Computed values

Crystal & Symmetry & Theory & Remark & ΔH$_{f}$ [eV/atom] & measured \\
\hline
Sn2ZrTiO6 & R3m & r2SCAN+rVV10 & - & -2.6 & - \\
PtNiGe$_{2}$ & Pmn2$_{1}$, no. 31 & MACE-MPA-0 (machine-learned potential) & - & -0.4 & - \\
InBAl$_{2}$Sb$_{3}$P & Amm2, no. 38 & SevenNet-0 (machine-learned potential) & - & 0.0 & - \\
2H-NbS2 & P63/mmc & SevenNet-l3i5 (machine-learned potential) & doubtful: it includes the strain energy of another functional's geometry & -1.0 & NbS2 (phase not stated): formation enthalpy = -356 kJ/mol (298.15 K) \\
ordered InSb$_{0.5}$As$_{0.5}$ & I$\bar{4}$2d, no. 122 & PET-MAD-S 1.6 (machine-learned potential) & - & 0.0 & - \\
Ga$_{2}$Al$_{2}$SbAs$_{3}$ & R3m, no. 160 & DFT-r2SCAN & doubtful: it includes the strain energy of another functional's geometry & -0.5 & - \\
PdAsBr & P212121 & DFT-PBE & - & -0.2 & - \\
Al$_{3}$InSb$_{2}$As$_{2}$ & Cmm2, no. 35 & revPBE & doubtful: it includes the strain energy of another functional's geometry & -0.3 & - \\
Al$_{3}$BN$_{4}$ & P$\bar{4}$3m, no. 215 & DFT (LDA) & - & -1.5 & - \\
Sc$_{2}$GaAl$_{3}$N$_{6}$ & C2/m, no. 12 & PBE+D2 & doubtful: it includes the strain energy of another functional's geometry & -1.3 & - \\
SrEuTi2O6 & Fm-3m & SCAN & - & -3.5 & - \\
In$_{3}$AsSb$_{2}$ & Imm2, no. 44 & PET-OMat-S (machine-learned potential) & - & -0.1 & - \\
K2AuP & Cmcm & DFT-PBEsol & - & -0.5 & - \\
Ti3MoCN & Imm2 & PBE+rVV10L & doubtful: it includes the strain energy of another functional's geometry & -0.8 & - \\
inverse perovskite Ba$_{3}$PbO & - & PBE+D3(BJ) & - & -1.5 & - \\
GeSiO4 & C2221 & DFT-PBEsol & - & -2.2 & - \\